We ran r²SCAN on r²SCAN+rVV10 geometries on a surface Mo atom (bonded to 2 O and 10 Mo, and to Cl of the adsorbate; 1.1 Å below the adsorbate-free surface's top heavy atom; one of 2 alike) beside reacted TiCl4 (split into Cl2Ti (on Mo and O) and 2 × Cl (on Mo)) on Mo(110)-(2×1) with 0.5 ML of O in threefold hollow sites (adsorbate coverage of 0.89 per nm²) (remark: other products may be lower) and found that its initial-state Bader charge of Mo (no core hole) is 0.71 e, its Mo Bader charge (core-hole state, incl. hole charge) is 0.25 e and its difference between the highest and lowest initial-state Mo 3d5/2 shifts of like atoms is 0.11 eV.